formula, space group, functional, remark, onset of direct absorption at 1 per μm [eV], calculated onset above band gap [eV], onset of direct absorption at 10 per μm [eV], direct absorption at 589 nm [per μm], efficiency of an ideal solar cell 0.5 μm thick by direct absorption [%]
Bi2MoO6, "I-42m, no. 121", r2SCAN shifted to the HSE06 gap, -, 3.94, 0.05, 4.17, 0.00, 0.0
ScCrCl6, "C2, no. 5", r2SCAN+U+rVV10 shifted to the HSE06 gap, -, 4.17, 0.16, 4.32, 0.00, 0.0
Cs3MoF8, I-42m, r2SCAN+U shifted to the HSE06 gap, -, 5.99, 2.32, 6.85, 0.00, 0.0
C11H11N9O3, "P-1, no. 2", r2SCAN+rVV10 shifted to the HSE06 gap, -, 3.58, 0.14, 3.76, 0.00, 1.0
Ti2(SO4)3, "P-1, no. 2", r2SCAN+U shifted to the HSE06 gap, -, 3.07, 0.18, 5.57, 0.00, 3.2
SrCd2UO6, "R3, no. 146", r2SCAN shifted to the HSE06 gap, -, 3.90, 0.08, 4.61, 0.00, 0.1
beta′-MoO3, -, r2SCAN shifted to the HSE06 gap, -, 3.21, 0.37, 3.75, 0.00, 2.9
Sr2(O2)Br3, C2/m, r2SCAN+rVV10 shifted to the HSE06 gap, -, 3.37, 0.02, 7.31, 0.00, 1.1
RbICl6, "C2/c, no. 15", r2SCAN+rVV10 shifted to the HSE06 gap, -, 3.03, 0.16, 3.09, 0.00, 3.9
CsRb2SbCl6, "R3, no. 146", r2SCAN shifted to the HSE06 gap with spin–orbit coupling, -, 4.23, 0.01, 4.23, 0.00, 0.0
C26H39Cl2DyN2O4, "C2, no. 5", r2SCAN+rVV10 shifted to the HSE06 gap, 4f levels left out, 4.44, 0.42, 4.50, 0.00, 0.0
Gd2Hf2O5S2, I4/mmm, r2SCAN shifted to the HSE06 gap, -, 3.81, 0.37, 4.21, 0.00, 0.2